Simulation summary

According to PBE+D3(BJ), monoclinic AlGa3In2Sb2As4 (space group Cm) has a cell volume per atom of 26.8 Å^3/atom. At the DFT (r2SCAN) level, a (010) slab of orthorhombic NiCoSi2 (space group Pmn21) (15.5 Å thick film) shows an average DOS within approximately ±0.2 eV of the Fermi level of 0.504 states/eV per atom. According to DFT-LDA, an ultrathin sheet of CdI2-type hafnium(IV) sulfide (2 monolayers) has an IP of 6.50 eV. At the PET-OMat-S (machine-learned potential) level, orthorhombic AlGaIn2As4 (space group Pmm2) shows a shear modulus (VRH average) of 30.09 GPa, a VRH-averaged elastic modulus E of 76.18 GPa, a Hill-averaged Poisson ratio of 0.266, a H_V (empirical estimate) of 4.543 GPa, a longitudinal sound velocity v_l (polycrystalline) of 4.388 km s⁻¹ and a transverse acoustic velocity v_T in polycrystalline form of 2.478 km s⁻¹. At the DFT (PBE) level, a (111) slab of fcc gold (16.5 Å thick film) (remark: doubtful: it includes the strain energy of another functional's geometry) shows a surface energy of 0.58 J/m^2. Measurements on Au (fcc, Fm-3m) find a mean surface energy of 1.4 J/m². According to WC, a (100) slab of orthorhombic ordered Sn0.25Si0.75 (space group Pmn21) (6.0 Å slab, dangling bonds saturated with H) has an IP of 4.77 eV. At the DFT-LDA level, a (11-20) slab of trigonal ordered In0.5Al0.5N (space group P3m1) (8.2 Å thick film) shows an IP of 5.57 eV. At the PBE+D3(BJ) level, trigonal TaScSe2Te2 (space group P3m1) shows a lattice parameter a of 3.559 Å and a unit-cell parameter c of 13.57 Å. According to hybrid DFT (HSE06), theta-aluminum(III) oxide has a computed minimum direct energy gap of 6.759 eV. Measurements on Al2O3 (α, R-3c) find a band gap of 8.8 eV (direct). At the DFT-LDA level, a (10-11) slab of trigonal Mg2BaSb2 (space group P-3m1) (11.2 Å thick film) shows an electron affinity (EA) of 3.78 eV. According to DFT (PBE), tetragonal V4TiSi3 (space group I4/mcm) has a cell volume per atom of 13.4 Å^3/atom. At the GW (G0W0@PBEsol) level, rocksalt zinc monoxide (space group Fm-3m) shows a computed band gap of 2.13 eV. Experiment gives ZnO (P63mc) a band gap of 3.2 eV (300 K).